With HSE06 hybrid DFT, we obtain for Mo-site Sb in free-standing 2H-MoS2 single layer (remark: such sites, shapes and spins missed their lab check) a shortest Sb–S interatomic distance at charge +1 of 2.48 Å, a Bader charge of Sb for the defect in charge state +1 of 1.63 e, a total magnetic moment (spin only) in charge state 0 of 1 μB, a shortest Sb–S interatomic distance at charge 0 of 2.47 Å, a Bader charge of Sb for the defect in charge state 0 of 1.64 e and a total magnetic moment (spin only) in charge state -1 of 0.0 μB.

Calculations on the band of the Si-O stretch of O bonded to Hf and Si (mixed with the Hf-O stretch of O bonded to Hf and Si; one mode per cell) at the reacting site before the step Hf-O-H* + HfCl4 → Hf-O-HfCl3* + HCl (earlier: HfCl4 binds at O-H and loses Cl as HCl, then H2O replaces the grafted group's Cl with OH, releasing HCl (three times)) on hydroxylated (101) face of α-cristobalite SiO2 with 4.9 OH nm⁻² present as single silanols (in-plane cell area of 1.6 nm²) with DFT (PBEsol) (remark: not checked against measurements) yield an IR intensity per cell from the dynamic dipole normal to the surface of 220 km/mol.